DFT results

Ta2WSi6 (C222)
functional: SevenNet-0 (machine-learned potential)
ΔH_f: -0.45 eV per atom

BiSc2AlN4 (Pmmm)
functional: LDA
remark: doubtful: it includes the strain energy of another functional's geometry
ΔH_f: -1.20 eV per atom

Ni6Ga4AlIn (I4/mmm)
functional: HSE06
ΔH_f: -0.43 eV per atom

SrLa2AlC (No. 123)
functional: OFR2
ΔH_f: -0.14 eV per atom

BaRhCl6 (R-3m)
functional: SevenNet-l3i5 (machine-learned potential)
ΔH_f: -1.27 eV per atom

TiCu3 (No. 123)
functional: PET-OMat-S (machine-learned potential)
ΔH_f: 0.11 eV per atom

LiGeP (No. 156)
functional: MS2
ΔH_f: -0.32 eV per atom

TaPdGe (No. 186)
functional: PET-MAD-S 1.6 (machine-learned potential)
ΔH_f: -0.24 eV per atom

FrLaO2 (P63/mmc)
functional: HSE06
ΔH_f: -2.54 eV per atom

NaAlP2Se4S2 (P1)
functional: r2SCAN+D3(BJ)
ΔH_f: -0.67 eV per atom

HfZrSi (No. 129)
functional: N12
ΔH_f: -0.79 eV per atom

Pb2HgSeTe2 (No. 44)
functional: PBEsol
ΔH_f: -0.27 eV per atom